cubic Cd3Se4Zn (No. 215), Dy(Cd) by HSE (remark: 4f levels left out) → (1+/0) defect level above the top of the valence band 1.68 eV, (1+/0) defect level below the bottom of the conduction band 0.02 eV
trigonal calcium magnesium nitride (No. 164), (0001) surface plane, Mg-terminated, with N beneath, from the bulk band edges by r²SCAN → ionization potential (IP) 3.16 eV